Calculated properties

PBE0 run on RbTlEr₄Ta₂W₄O₂₄ (P2₁, No. 4) finished: V/N = 20.8 Å³ per atom
DFT (r2SCAN) run on SmIn₂Ga₃O₉ (P6₃cm, No. 185) finished: ΔE_f = -2.26 eV/atom